Calculated properties

Task: estimate the r2SCAN meta-GGA result for As_O in Föppl-structure LiO (25% As-doped) (remark: doubtful: the moment doesn't fit the electron count, so bands are partly filled on this k-mesh).
Answer: calculated energy gap between occupied and unoccupied states 0.000 eV

Q: What does HSE06 hybrid DFT give for Cd₃Hg₄STe₆ in Cm, No. 8?
A: The calculated VBM–CBM gap is 0.6 eV.

Q: What does DFT (PBEsol) give for ordered Hf₀.₈Ti₀.₂N(100) surface in I4/m, No. 87 (10.6 Å thick)?
A: The WF is 2.5 eV.

Q: What does vdW-DF3-opt2 give for RuTa₂ in Fmmm, No. 69 (remark: doubtful: the average over energy may be far from the value at the Fermi level itself, and can even change the other way)?
A: The near-Fermi-level density of states (DOS, window half-width ≈ 0.4 eV) is 0.813 states/eV per atom.

Q: What does r2SCAN meta-GGA give for GaPt₅Zn₄(101) surface in P4/mmm, No. 123 (8.4 Å thick) (remark: doubtful: the cells may differ in a second way, such as a distortion that only some of them made, so their differences needn't come from the stated change)?
A: The surface energy per unit area is 1.6 J m-2.

Task: estimate the HSE06 hybrid DFT result for a vanadium dopant on a titanium site in CaF₆Ti in R3̄, No. 148 (substituted fraction x = 1/4) (remark: doubtful).
Answer: calculated maximum bandgap in the neighbourhood of the Fermi energy 3.478 eV and net spin magnetisation per cell 1 μ_B

Task: estimate the HSE06 hybrid DFT result for PdNiCu4 in P4/mmm.
Answer: calculated VBM–CBM gap 0.0 eV

Q: What does HSE06 hybrid DFT give for Fe₃Ni₄Pt in Cmmm, No. 65?
A: The V/N is 12 A^3/atom.

Q: What does DFT-LDA give for Seᵢ⁰ in AsCu₃Se₄ in Pmn2₁, No. 31 (32 atoms per supercell, pure elements as reference) (remark: doubtful: it includes the strain energy of another functional's geometry)?
A: The ΔEf is 1.0 eV.

Q: What does PBEsol+D3(BJ) give for BGa₂N₂P(100) surface in Imm2, No. 44 (9.6 Å thick) (remark: doubtful: it includes the strain energy of another functional's geometry)?
A: The surface energy per unit area is 1.8 J m-2.

Q: What does HSE06 hybrid DFT give for Te_Sb in ordered In₀.₇₅Ga₀.₂₅As₀.₅Sb₀.₅ in Pmm2, No. 25 (substituted fraction x = 1/8) (remark: doubtful: it includes the strain energy of another functional's geometry)?
A: The substitution energy E_sub is 0.1 eV.

Task: estimate the DFT (PBEsol) result for SrBi2HfS5O in P1 (remark: doubtful).
Answer: average electron effective mass 0.82 mₑ

Task: estimate the PET-OMat-S (machine-learned potential) result for a neutral Hg-on-Cd antisite in CdHg3S2Te2 in R3m (32-atom cell, from the pure elements).
Answer: ΔEf 0.6 eV

Task: estimate the DFT-LDA result for SiTa₂ in I4/mcm, No. 140.
Answer: near-Fermi-level density of states (DOS, window half-width ≈ 0.4 eV) 0.602 states/eV per atom

Q: What does r2SCAN meta-GGA give for HfRuSb(110) surface in F4̄3m, No. 216 (4.4 Å thick)?
A: The near-Fermi-level density of states (DOS, window half-width ≈ 0.2 eV) is 1.040 states/eV per atom.

Q: What does HSE06 hybrid DFT give for a neutral Pt vacancy (site 1 of 2) in TiSnPt2S8 in P3m1 (36-atom cell) (remark: doubtful)?
A: The net spin magnetisation per cell is 1.997 μ_B.

Q: What does PET-OMat-S (machine-learned potential) give for Au₄Sc₅Zr(110) surface in P4/mmm, No. 123 (4.7 Å thick)?
A: The surface energy per unit area is 1.0 J m-2.

Task: estimate the r2SCAN meta-GGA result for Pd_In⁰ in Cu₂InPd in P4/mmm, No. 123 (32 atoms per supercell, pure elements as reference) (remark: doubtful).
Answer: ΔEf 0.0 eV

Q: What does HISS give for V_Sb⁰ (5-fold site) in AgBaCuSb₂ in P4/nmm, No. 129 (30-site supercell)?
A: The near-Fermi-level density of states (DOS, window half-width ≈ 0.4 eV) is 0.276 states/eV per atom.

Q: What does HSE06 hybrid DFT give for HfS₂(001) surface in Fd3̄m, No. 227 (10.2 Å thick)?
A: The ionization energy is 6.5 eV.

Task: estimate the r2SCAN meta-GGA result for P_Te (site 2 of 5) in Cd₂Pb₅Se₂Te₅ in Cm, No. 8 (substituted fraction x = 1/15).
Answer: calculated maximum bandgap in the neighbourhood of the Fermi energy 0.406 eV and calculated energy gap between occupied and unoccupied states 0.000 eV

Task: estimate the r2SCAN meta-GGA result for Ag substituting for Pd in BaPd2Al3 in P6/mmm (1 in 12).
Answer: substitution energy E_sub 1.1 eV

Q: What does TASK give for Au_Sb (3-fold site) in AsS₂Sb₂ in C2/m, No. 12 (substituted fraction x = 1/12)?
A: The calculated maximum bandgap in the neighbourhood of the Fermi energy is 0.436 eV and the calculated energy gap between occupied and unoccupied states is 0.222 eV.

Q: What does MACE-MPA-0 (machine-learned potential) give for a neutral Pd vacancy (8-fold site) in Sc2ZrPd3 in P4/mmm (24-atom cell, from the pure elements)?
A: The ΔEf is 2.3 eV.